Computed values

Crystal & System & Method & Remark & Δz$_{frag}$ at t = 360.56 fs [angstrom] & Δz$_{frag}$ at t = 455.29 fs [angstrom] \\
\hline
amorphous HfO2 with 6.7 OH per nm², then modified (added HCl: 5.0 per nm²) & recoil ejection of HfCl3 from the surface, Hf at z$_{top}$ − 1.85 Å (z$_{top}$ = highest atom), HfCl$_{3}$ kicked as one unit along the outward normal with its shared ligands, bonded to the surface via 4 Hf-O and 1 Cl-Hf, A = 1.19 nm², T = 0 K, 8.154 eV recoil, single trajectory, fragment = kicked atoms + ligands that went with them − any that came off & r2SCAN molecular dynamics & may be off, as the trajectory didn't conserve energy well; a learned potential made the glass & 3.50 & 4.01 \\